DFT results

Crystal & Symmetry & Case & expt. & Functional & Remark & Result \\
\hline
Cr3Co & - & slab cut parallel to the (001) plane, film thickness ~8 Å, {110}-oriented with respect to the parent cubic axes, Ni in place of the outermost Co & - & PBEsol+DMFT & - & largest long-lived d-shell local moment in the paramagnetic state 2.377 μ_B; largest instantaneous d-shell magnetic moment 3.054 μ_B \\
Ta4Se7S & Pm & - & - & r2SCAN+D3(BJ) & - & average distance from Se to its 3 nearest neighbors 2.593 Å; average distance from S to its 3 nearest neighbors 2.462 Å \\
monoclinic Hf2ZnC & #11 & neutral C-site vacancy (VC), 32-atom simulation cell & - & r2SCAN & - & average outward displacement of the defect's nearest neighbors 0.037 Å; largest displacement of a host atom 0.072 Å \\
monoclinic InBiS2(010) slab & #11 & 11.1 Å thin film & - & LDA & - & CBM depth below vacuum 4.9 eV \\
monoclinic Sc5S7 & #12 & neutral Sc-site vacancy (VSc) (site 1 of 3), supercell of 36 atoms, under scandium-rich conditions & - & PBEsol & - & formation energy E_f 4.4 eV \\
KSrBi & P63/mmc & (10-10) surface, 10.2 Å film & - & HSE06 & doubtful: it includes the strain energy of another functional's geometry & γ_surf 0.8 J/m² \\
rhombohedral Ir3InB & #166 & substitutional Tl impurity at the In site (TlIn), sublattice concentration 1/7 & - & r2SCAN+SOC & doubtful: it includes the strain energy of another functional's geometry & energy of substitution 1.5 eV \\
epsilon-elemental iron & - & substitutional Al (AlFe), sublattice concentration 1/36 & - & v2-sregTM & doubtful & D(E) averaged from about 0.4 eV below to about 0.4 eV above EF 0.902 states/eV per atom; spin polarization near the Fermi level 0.04 %; maximum spin magnetic moment on a single atom 2.011 μ_B \\
rhombohedral CaNi4O8 & #166 & substitutional Sn impurity at the Ni site (SnNi) (site 1 of 2), sublattice concentration 1/8 & - & HSE06 & doubtful: the cell isn't fully relaxed & D(E) averaged from about 0.4 eV below to about 0.4 eV above EF 0.000 states/eV per atom; net magnetic moment of the simulation cell (spin only) 4 μ_B; maximum spin magnetic moment on a single atom 1.740 μ_B \\
tetragonal La3Cr2N6(101) slab & #139 & 11.2 Å thin film & - & r2SCAN & doubtful & maximum spin magnetic moment on a single atom 1.705 μ_B \\
orthorhombic ordered Sc2LiAl1.5Ga0.5 & #38 & - & - & PET-OMAD-S (machine-learned potential) & - & shear modulus (VRH average) 28.88 GPa; VRH Young's modulus 74.11 GPa; highest Γ-point phonon frequency of the simulation cell 435.4 cm⁻¹; mixing energy relative to Sc2LiGa2 and Sc2LiAl2 in the P4/mbm structure 0.507 meV per atom; polycrystalline Poisson's ratio ν (Hill average) 0.283; longitudinal sound speed in the polycrystalline material 5.711 km/s \\
tetragonal ordered Cd0.2Zn0.8Te(100) slab & #82 & 19.4 Å thin film & - & r2SCAN & - & γ_surf 0.6 J/m² \\
tetragonal Mn3Co4Si & #139 & substitutional Al impurity at the Si site (AlSi), sublattice concentration 1/4 & - & PET-OMat-S (machine-learned potential) & - & energy of substitution 0.3 eV \\
GaAl2As2Sb & Imm2 & (010) surface, 18.5 Å film & - & PBEsol & - & CBM depth below vacuum 4.2 eV \\
tetragonal PdTeI(001) slab & #131 & 11.2 Å thin film & - & HSE06 & doubtful: it includes the strain energy of another functional's geometry & γ_surf 0.1 J/m² \\
orthorhombic ordered Sn0.125Ge0.125Si0.75 & #25 & neutral Si-site vacancy (VSi) (site 3 of 6), pure-element reservoirs, 32-atom supercell & - & HSE06 & doubtful: it includes the strain energy of another functional's geometry & formation energy E_f 2.3 eV \\
monoclinic SrN (strontium mononitride) & #12 & substitutional O impurity at the N site (ON) (6-fold site), sublattice concentration 1/16 & - & PBEsol & - & D(E) averaged from about 0.4 eV below to about 0.4 eV above EF 0.448 states/eV per atom \\
triclinic LiMnAsO5 & #2 & - & - & mBEEF & - & maximum spin magnetic moment on a single atom 2.677 μ_B \\
tetragonal Ti5In11 & #99 & substitutional Ge impurity at the In site (GeIn) (site 6 of 7), sublattice concentration 1/22 & - & r2SCAN & - & lattice parameter a 4.240 Å; lattice parameter c 18.03 Å; average of the 12 shortest interatomic distances from the doping site 2.995 Å; relative change in mean atomic volume -0.958 % \\
tetragonal Pd5Zn4Al(110) slab & #123 & 8.8 Å thin film & - & HSE12s & doubtful & D(E) averaged from about 0.2 eV below to about 0.2 eV above EF 0.242 states/eV per atom \\
orthorhombic Al2S3 (dialuminum trisulfide) & #36 & - & Al2S3 (P61): formation enthalpy = -172.9 kcal/mol (298 K, combustion microbomb calorimetry) & r2SCAN+D3(BJ) & - & heat of formation -1.3 eV atom⁻¹ \\
W5As4 & - & slab cut parallel to the (110) plane, approximately 14 Å thick, with Bi on the outermost As sites & - & HSE06 & - & E_vac − EF 3.9 eV \\
tetragonal RuAgO4 & #88 & - & - & PBEsol+DMFT & - & largest long-lived d-shell local moment in the paramagnetic state 0.245 μ_B; largest instantaneous d-shell magnetic moment 1.677 μ_B; mass enhancement factor 1.135 \\
tetragonal YPd2Ge2(100) slab & #139 & 8.4 Å thin film & - & PBEsol & - & E_vac − EF 4.3 eV \\